First-principles data

We ran harmonic transition-state theory on rev-vdW-DF2 on NH3* → NH2* + H* on Ru(0001) (remark: this method missed its lab check on barriers) and found that its log₁₀ of the forward rate constant k_f (s⁻¹) at 200 °C is 1.0, its log₁₀ of the forward rate constant k_f (s⁻¹) at 300 °C is 3.0, its log₁₀ of the forward rate constant k_f (s⁻¹) at 400 °C is 4.4, its log10(k_rev/s⁻¹) at 300 °C, per site at unit coverages is 1.2 and its log10 of the fraction of gas-phase collisions with the surface that lead to reaction at 300 °C is -2.7. When CF3CO on I-precovered Rh(111) (4.0 I/nm²) (surface cell area 1.01 nm²) is calculated with r²SCAN+rVV10//rev-vdW-DF2 (remark: the same calculation in rev-vdW-DF2 missed its lab check on clean surfaces; the slab's lower magnetic state isn't used), the ΔE_form (ref. H2O(g), CH4(g), HF(g), H2(g)) is 3.89 eV and the change in adsorption energy relative to the clean surface (positive = weaker binding) is 0.19 eV.